DFT results

| crystal | symmetry | functional | excess of the minimum direct energy gap over Eg as predicted by the optimally tuned hybrid [eV] |
|---|---|---|---|
| thallium barium niobium oxide TlBa2NbO6 | Fm-3m, no. 225 | an optimally tuned hybrid (PBE-based, with a spin-orbit correction) | 0.28 |
| SnB2O3F2 | P31m, no. 157 | an optimally tuned hybrid (PBE-based, with a spin-orbit correction) | 0.21 |